At the r²SCAN+rVV10 level, Y2GaSn (P21/m) (remark: the magnetic order is undecided) shows a net magnetic moment μ of 0.08 μB per atom. According to r²SCAN+rVV10, BiNbO4 (P-1) has a ΔEf of -2.36 eV atom⁻¹. At the GGA-PBEsol level, V2InC (P63/mmc, no. 194) shows a net magnetic moment μ of 0.00 μB per atom. At the r²SCAN level, MgRh3 (Imm2, no. 44) shows a crystal density of 9.79 g/cm^3, a decomposition energy ΔEd (compound minus competing phases) of -11 meV/atom, a cohesive energy of the solid of 4.77 eV atom⁻¹ and an electronic DOS g(EF) of 0.60 per eV per atom. According to DD-r²SCANH with spin-orbit coupling, TlAlSe2 (I4/mcm) has an energy by which the lowest direct gap exceeds the band gap with the DD-r2SCANH functional of 0.06 eV. At the r²SCAN level, LiMgZr (P4/nmm) shows a K0 of 36 GPa. At the r²SCAN level, Fe2Pt (I41/amd, no. 141) shows an elongation of the equilibrium crystal habit of 1, a flatness of the crystal's equilibrium form of 1.06, a weighted surface energy γ̄ (Wulff shape) of 2.06 J/m^2, a formation energy of a 5-nanometer particle of -0.003 eV atom⁻¹ and a degree of sphericity of the equilibrium crystal habit of 0.96. According to HSE, Sr3Ga3Ge2SbO14 (P321) has a ΔEf of -2.24 eV atom⁻¹. At the r²SCAN+rVV10 level, AgCdAlTe3 (103) (I-42d, no. 122) (remark: may be polar) shows a γ_surf of 0.48 J/m^2. According to r²SCAN, Ti3Tc2Al (P4/mmm) has a crystal density of 6.64 g/cm^3, a decomposition energy ΔEd (compound minus competing phases) of -8 meV/atom, a cohesive energy of the solid of 5.61 eV atom⁻¹ and an electronic DOS g(EF) of 0.61 per eV per atom. According to r²SCAN, La2Pd5Cu5 (001) (Cmmm, no. 65) has a γ_surf of 1.51 J/m^2. At the r²SCAN level, a neutral Nb vacancy in Cs2NbF6 (P-3m1) (Nb-rich) shows a formation enthalpy of 4.13 eV.